First-principles data

compound	system	functional	remark	energy required for desorption of the etch product [eV]
a-HfO2 with an areal fluorine density of 6.7×10¹⁴ cm⁻²	reaction Hf(OCH3)* + 3 F* → Hf vacancy + HfF3(OCH3)(g) at a top Hf atom (originally bonded to 5 F and 1 O), 1.19 nm² slab cell	rev-vdW-DF2//r2SCAN+rVV10	not checked against measurements; one patch of a glass that a learned potential made; the surface is metastable, as it has a lower form	3.73